Calculated properties

* Bi2EuO4Cl (P4/mmm), substitutional selenium impurity at the chlorine site, 1 of 4 replaced: PBEsol length of lattice vector a 3.865 Å, unit-cell edge length c 8.892 Å, avg. dopant–NN distance (20 neighbors) 3.542 Å, relative change in volume per atom -0.470 %